Task: estimate the PBEsol+DMFT result for orthorhombic Cu3Ca2O5 (Cmmm).
Answer: largest lasting moment of a d shell in the paramagnet 0.342 μB, largest instantaneous moment of a d shell 0.906 μB and mass enhancement of the quasiparticles 3.134

Task: estimate the PBEsol+DMFT result for the (001) surface of SrNi4P2 (P42/mnm) (3.5 Å film).
Answer: largest lasting moment of a d shell in the paramagnet 0.176 μB, largest instantaneous moment of a d shell 0.988 μB and mass enhancement of the quasiparticles 1.586

Q: What does PBEsol+DMFT give for the Sb_P defect (site 2 of 2) in tetragonal Fe2LiNaP2 (P4mm) (1 of 8 replaced)?
A: The largest lasting moment of a d shell in the paramagnet is 0.274 μB and the largest instantaneous moment of a d shell is 1.726 μB.

Q: What does PBEsol+DMFT give for FeNiGe (P63/mmc) (remark: not the ground state)?
A: The largest lasting moment of a d shell in the paramagnet is 1.768 μB, the largest instantaneous moment of a d shell is 2.305 μB and the mass enhancement of the quasiparticles is 3.649.

Q: What does PBEsol+DMFT give for trigonal Co8NbTa3 (P3m1)?
A: The largest lasting moment of a d shell in the paramagnet is 0.292 μB and the largest instantaneous moment of a d shell is 1.748 μB.

Task: estimate the PBEsol+DMFT result for the In_Hg defect in spinel mercury chromite (1 of 4 replaced).
Answer: largest lasting moment of a d shell in the paramagnet 2.941 μB and largest instantaneous moment of a d shell 3.071 μB

Task: estimate the PBEsol+DMFT result for tetragonal CuAgSr2O4 (P4/mmm).
Answer: largest lasting moment of a d shell in the paramagnet 0.010 μB, largest instantaneous moment of a d shell 0.361 μB and mass enhancement of the quasiparticles 1.004

Q: What does PBEsol+DMFT give for cubic BiRhS (P2_13)?
A: The largest lasting moment of a d shell in the paramagnet is 0.044 μB and the largest instantaneous moment of a d shell is 1.167 μB.

Q: What does PBEsol+DMFT give for the neutral V_Co defect (site 2 of 3) in tetragonal RuCo3La2Ge4 (P-4m2) (supercell size: 30 atoms)?
A: The largest lasting moment of a d shell in the paramagnet is 0.394 μB and the largest instantaneous moment of a d shell is 1.469 μB.

Q: What does PBEsol+DMFT give for cubic AuNi4Sc (F-43m)?
A: The largest lasting moment of a d shell in the paramagnet is 0.173 μB, the largest instantaneous moment of a d shell is 1.011 μB and the mass enhancement of the quasiparticles is 1.703.

Task: estimate the PBEsol+DMFT result for the neutral V_Mn defect in tetragonal RhMnAsO (P4/nmm) (supercell size: 32 atoms).
Answer: largest lasting moment of a d shell in the paramagnet 4.662 μB and largest instantaneous moment of a d shell 4.698 μB

Q: What does PBEsol+DMFT give for hexagonal BiSnTi4N2 (P-6m2)?
A: The largest lasting moment of a d shell in the paramagnet is 0.129 μB and the largest instantaneous moment of a d shell is 1.574 μB.

Q: What does PBEsol+DMFT give for tetragonal GaMnGe (I4/mmm)?
A: The largest lasting moment of a d shell in the paramagnet is 2.377 μB and the largest instantaneous moment of a d shell is 2.881 μB.

Q: What does PBEsol+DMFT give for the (100) tetragonal ZnPt2Rh surface (I4/mmm) (5.8 Å thick)?
A: The largest lasting moment of a d shell in the paramagnet is 0.216 μB, the largest instantaneous moment of a d shell is 1.251 μB and the mass enhancement of the quasiparticles is 1.150.

Task: estimate the PBEsol+DMFT result for GdFeO3-type bismuth manganese trioxide.
Answer: largest lasting moment of a d shell in the paramagnet 3.882 μB and largest instantaneous moment of a d shell 4.005 μB

Task: estimate the PBEsol+DMFT result for RbMnCl2Br (I4/mcm).
Answer: largest lasting moment of a d shell in the paramagnet 4.837 μB and largest instantaneous moment of a d shell 4.853 μB